{"formula": "γ-magnesium orthosilicate", "case": "neutral oxygen monovacancy, 28 atoms per supercell", "xc": "GGA-PBE", "largest atomic shift in the host crystal [angstrom]": 0.082}
{"formula": "triclinic WMoP₂As₂", "sg": "P1, triclinic", "xc": "SCAN", "density of states within about 0.4 eV of the Fermi energy [states/eV per atom]": 0.179}
{"formula": "rhombohedral potassium chromium disulfide", "sg": "R-3m, rhombohedral", "case": "(11-20) surface, 5.4 Å thick", "xc": "GGA-PBEsol", "mean nearest-neighbour distance [angstrom]": 2.469, "slab thickness between the outermost nuclei [angstrom]": 4.691, "separation of the closest pair of atoms [angstrom]": 2.214}
{"formula": "GaAlP2", "sg": "I-42d", "case": "neutral P-on-Ga antisite, 32-atom cell", "xc": "DFT-LDA", "highest spin moment of any atom [μ_B]": 0.000}
{"formula": "hcp cadmium", "case": "(10-10) surface, 10.2 Å thick", "xc": "GGA-PBEsol", "mean nearest-neighbour distance [angstrom]": 2.933, "slab thickness between the outermost nuclei [angstrom]": 8.144, "separation of the closest pair of atoms [angstrom]": 2.933}
{"formula": "monoclinic BPS₂O₂", "sg": "C2, monoclinic", "xc": "DFT-LDA", "remark": "doubtful: the cell and its end members may not have kept one structure", "BPO₄–BPS₄ mixing energy (I-4 endmembers as reference) [meV/atom]": 151.0}
{"formula": "monoclinic yttrium chloride", "sg": "C2/m, monoclinic", "case": "2D sheet, 2-layer slab", "xc": "HSE06@PBE", "ionization potential [eV]": 9.27}
{"formula": "orthorhombic PtNiGe₂", "sg": "Pmn2₁, orthorhombic", "xc": "PET-OMAD-S (machine-learned potential)", "mean atomic volume [Å3/atom]": 14.8}